Computed values

Formula  Symmetry  Case  Method  Remark  Result
orthorhombic ZrGe₂C₃  Imm2  with the lattice vectors of ZrSi₂C₃  B3LYP  -  theoretical energy gap 1.9 eV
tetragonal RbKMg₂As₂  P4mm  -  DFT-r2SCAN  -  harmonic mean of the directional hole effective masses 0.660 m_e
hexagonal SrPdP  P6̄m2  -  RPA@r2SCAN  -  enthalpy of formation -1.0 eV per atom
monoclinic CdPb₃Sn₂S₆  Pm  pressurized to 3 GPa  DFT-PBEsol  -  lattice parameter along the a axis 5.731 angstrom; b-axis lattice constant 3.994 angstrom; lattice constant c 12.06 angstrom; crystallographic density Dx 6.998 g/cm^3; mean nearest-neighbour (NN) spacing 2.775 angstrom
rhombohedral SnGe₂Sb₂Te₆  R3m  -  MS-PBEl  -  DOS within ~0.4 eV of EF 0.250 states/eV per atom
trigonal SrSc₂TiO₆  P3̄m1  -  DFT-PBEsol  -  average volume per atom 13 Å³ per atom
tetragonal Zr₄RhGe  I422  -  DFT-PBEsol  -  ρ(300 K) 97 μΩ-cm
tetragonal VAg  P4/nmm  with the lattice vectors of TiAg  DFT-r2SCAN  doubtful  average electron speed at the Fermi level 3.477 10⁵ m/s
LaYAg2Te4  P21  -  DFT (LDA)  -  average volume per atom 29 Å³ per atom
tetragonal Zn₄SeSPo₂  I4̄  -  DFT-HSE06  -  softest optical mode frequency at q = 0 (negative if unstable) 52.19 cm⁻¹
tetragonal WZnAl₂  I4̄m2  -  PET-OMat-S (machine-learned potential)  -  softest optical mode frequency at q = 0 (negative if unstable) 134.1 cm⁻¹
tetragonal KCuO  I4/mmm  -  DFT-HSE06  -  softest optical mode frequency at q = 0 (negative if unstable) 63.24 cm⁻¹
Th4N4Cl3F  Cm  -  SCAN+rVV10  doubtful: it includes the strain energy of another functional's geometry  ΔH_mix relative to ThNF (R3̄m) and ThNCl (R3̄m) 30.16 meV/atom
cubic Mn₂CoSn  F4̄3m  +2.4% uniaxial deformation along [111]  DFT-PBEsol  doubtful  DOS within ~0.2 eV of EF 1.057 states/eV per atom; average electron speed at the Fermi level 1.058 10⁵ m/s; DOS spin polarization near EF 80.15 %; largest atomic spin magnetic moment 2.999 Bohr magnetons; E_strained − E_unstrained 4.849 meV/atom; uniaxial stress σ (positive in tension) 5.127 GPa
YVOSe2  C2/m  at 5 GPa  DFT-PBEsol  -  average volume per atom 16 Å³ per atom
orthorhombic Sr₂PdPtSn₆  Amm2  -  rMS-RPBEl  -  average volume per atom 26 Å³ per atom
MgNbOsGa  F-43m  -  PET-MAD-S 1.6+D3(BJ) (machine-learned potential)  -  enthalpy of formation -0.2 eV per atom
ReB2  R-3m  -1.6% biaxial strain in the (10-10) plane  DFT-r2SCAN  -  DOS within ~0.2 eV of EF 0.258 states/eV per atom; E_strained − E_unstrained 10.88 meV/atom; ⟨σ∥⟩ (tension positive) -12.54 GPa
PdAg7  Fm-3m  on the lattice of PdZn7  TPSS  -  DOS within ~0.2 eV of EF 0.230 states/eV per atom
trigonal Li₂TiN₂  P3̄m1  -  r2SCAN+D3(BJ)-ATM  doubtful  static relative permittivity 127
tetragonal CsNaCdS₂  I4̄m2  -  DFT-HSE06  -  theoretical energy gap 2.7 eV
tetragonal SrMgS₂  P4/mmm  with the lattice vectors of CaMgS₂  DFT-HSE06  -  mean nearest-neighbour (NN) spacing 2.738 angstrom; average Sr-site bond length (6 nearest neighbors) 2.739 angstrom
tetragonal magnesium indium sulfide  P4̄2m  -  BLYP  -  theoretical Eg (direct) 1.411 eV
tetragonal NbVF₆  I4/mmm  -  DFT-PBEsol  -  lattice parameter along the a axis 5.642 angstrom; lattice constant c 7.916 angstrom; crystallographic density Dx 3.398 g/cm^3; mean nearest-neighbour (NN) spacing 1.980 angstrom
orthorhombic ZrNb₂Si₆  C222  -  PET-MAD-S 1.6 (machine-learned potential)  -  softest optical mode frequency at q = 0 (negative if unstable) 158.7 cm⁻¹
Al5PBi2Sb2  R3m  -  DFT (LDA)  -  enthalpy of formation -0.1 eV per atom
tetragonal BeAgAuGeS₄  I4̄  -  DFT (LDA)  -  enthalpy of formation -0.4 eV per atom
hexagonal Sc₂TiO  P6₃/mmc  -  DFT-PBEsol  -  theoretical energy gap 0.0 eV
rhombohedral CrAlH₆  R3̄  -  HSE12s  -  harmonic mean of the directional hole effective masses 0.588 m_e; GH 37.59 GPa; Young's modulus E in the Hill approximation 77.05 GPa; elastic modulus C11 64.92 GPa; elastic modulus C12 -17.81 GPa; elastic modulus C13 20.11 GPa
triclinic Hg₃As₂I₂  P1̄  -  rVV10  doubtful: it relaxed to a cell whose proportions differ from the given one's by over 8%  GH 7.39 GPa; Young's modulus E in the Hill approximation 20.15 GPa; Poisson's ratio (Voigt–Reuss–Hill average) 0.363; aggregate compressional wave velocity VP 2.169 km/s; S-wave velocity of the polycrystalline material 1.007 km/s; θD from elastic constants 105.6 K
orthorhombic TiNb₂Mo₃  Amm2  -  DFT-HSE06  -  average volume per atom 16 Å³ per atom
CoAlRuCu  I4/mmm  -  r2SCAN+rVV10  doubtful: the cell and its end members may not have kept one structure  ΔH_mix relative to CoRu₂Cu (P4/mmm) and CoAl₂Cu (P4/mmm) -112.6 meV/atom